At the RPBE//r²SCAN+rVV10 level, the reaction SiHCl3(g) → SiHCl2* + Cl* (dissociative adsorption; the two halves go to the two atoms of one dimer) at whichever two nearby dimer atoms give the lowest path (bare Si and bare Si) on clean Si(001)-(2×1) surface, εxx = εyy = −3.0% (periodic surface cell, 2.22 nm²) (remark: not checked against measurements) shows an E_ads of the unreacted molecule (negative = bound) of 0.17 eV and an overall reaction energy, from the separated reactants to the product of -1.41 eV.